non-crystalline Ga-Zn oxide of metal composition Ga:Zn = 5:1, Ga atom (neighbours O at 1.80, 1.82, 1.84 and 1.88 Å; nearest metal Ga at 3.01 Å; 4.89 Å from the defect) at an O vacancy (charge +1; the missing O was bonded to 3 Ga; nearest metals Ga at 1.8 Å, Ga at 2.1 Å, Ga at 2.6 Å, Ga at 3.1 Å and Ga at 3.1 Å)
functional: HSE06 on r²SCAN geometries
remark: a learned potential made the glass; this form is never the stable one in HSE06
l = 0 component of the spin population in the atom's PAW augmentation sphere: 0.001 electrons
atomic p spin population (PAW sphere): 0.001 electrons
spin-up minus spin-down d occupation in the atom's PAW sphere: 0.001 electrons

non-crystalline In-Ga oxide of metal composition In:Ga = 1:2, In atom (neighbours O at 2.07, 2.14, 2.18, 2.20, 2.32 and 2.52 Å; nearest metal Ga at 3.00 Å; 4.19 Å from the defect) at an O vacancy (charge +1; the missing O was bonded to 1 In and 3 Ga; nearest metals In at 2.0 Å, Ga at 2.1 Å, Ga at 2.2 Å, Ga at 2.4 Å and Ga at 3.1 Å)
functional: DFT (r2SCAN)
remark: a learned potential made the glass; this form is never the stable one in HSE06
l = 0 component of the spin population in the atom's PAW augmentation sphere: 0.004 electrons
atomic p spin population (PAW sphere): 0.002 electrons
spin-up minus spin-down d occupation in the atom's PAW sphere: 0.001 electrons

non-crystalline In-Zn oxide of metal composition In:Zn = 1:1, O atom (neighbours Zn at 2.06 Å (which has 4 O), Zn at 2.15 Å (5 O), In at 2.18 Å (6 O), In at 2.28 Å (5 O); 2.84 Å from the defect) at an O vacancy (charge +1; the missing O was bonded to 2 In and 1 Zn; nearest metals In at 1.9 Å, In at 2.0 Å, Zn at 2.1 Å, Zn at 3.4 Å and Zn at 3.4 Å)
functional: DFT (r2SCAN)
remark: a learned potential made the glass; it may ionize in a larger cell; this form is never the stable one in HSE06
l = 0 component of the spin population in the atom's PAW augmentation sphere: 0.008 electrons
atomic p spin population (PAW sphere): 0.065 electrons

amorphous InGaZnO4 of low density (5.53 g/cm³), Zn atom (neighbours O at 1.85, 1.90 and 1.93 Å; nearest metal Ga at 3.01 Å; 2.41 Å from the defect) at an O vacancy holding one H (charge 0; as H on metal; the missing O was bonded to 2 In and 1 Zn; nearest metals In at 1.9 Å, In at 2.3 Å, Zn at 2.4 Å, In at 3.2 Å and Zn at 3.3 Å)
functional: LAK on r²SCAN geometries
remark: a learned potential made the glass; this form is never the stable one in HSE06
l = 0 component of the spin population in the atom's PAW augmentation sphere: 0.000 electrons
atomic p spin population (PAW sphere): 0.003 electrons
spin-up minus spin-down d occupation in the atom's PAW sphere: 0.006 electrons